Computed values

| Formula | Space group | Method | Result |
|---|---|---|---|
| C11H8AgN3O3S | P-1 | r2SCAN+rVV10 | mean electron effective mass 14.00 m_e |
| EuGa$_{2}$O$_{4}$ (europium gallium oxide) | Ama2, No. 40 | r2SCAN | volume 14.5 Å³/atom |
| Ba$_{2}$La$_{2}$MgTi$_{3}$O$_{12}$ | R$\bar{3}$m, No. 166 | r2SCAN | volume 12.4 Å³/atom |
| monoclinic potassium lanthanum uranium selenide (K2La2USe6) | C2/m, monoclinic | r2SCAN+rVV10 | electron mass (at 9° from a) 31 m_e |
| La$_{2}$MgAu$_{4}$Si$_{3}$ (lanthanum magnesium gold silicide) | P$\bar{4}$m2, No. 115 | r2SCAN | states at the Fermi level 0.35 per eV per atom |
| Li6CrF12 | R-3 | r2SCAN + SOC | valence spin splitting 0.00 meV; valence spin splitting coefficient α 0.00 eV Å; conduction spin splitting 0.00 meV; conduction spin splitting coefficient α 0.00 eV Å |
| MnF$_{2}$·2H$_{2}$O | C2/m, No. 12 | r2SCAN+U+rVV10 | electron mass (along b) 0.50 m_e; electron mass (at 26° from [101]) 0.52 m_e; electron mass (at 10° from [10−1]) 0.53 m_e |
| intermetallic Hf$_{2}$RhAu$_{6}$ | C2/m, No. 12 | r2SCAN | states at the Fermi level per eV per atom of its element (Hf 5d) 0.57; states at the Fermi level per eV per atom of its element (Rh 4d) 0.36; states at the Fermi level per eV per atom of its element (Au 5d) 0.077 |
| SrF (strontium monofluoride) | Fddd, No. 70 | r2SCAN | states at the Fermi level per eV per atom of its element (Sr 4d) 0.43; states at the Fermi level per eV per atom of its element (F 2p) 0.013 |
| Pb$_{2}$GeBr$_{6}$ | P$\bar{3}$1m, No. 162 | r2SCAN+rVV10 | volume 33.3 Å³/atom |
| Na4Sr3P4 | Immm | r2SCAN | hole mass (along b) 0.30 m_e; hole mass (along a) 0.81 m_e; hole mass (along c) 2.2 m_e |
| C$_{15}$H$_{17}$F$_{2}$NO | P$\bar{1}$, No. 2 | r2SCAN+rVV10 | energy above hull 278 meV/atom; cohesive energy 4.74 eV/atom; density 1.45 g/cm³ |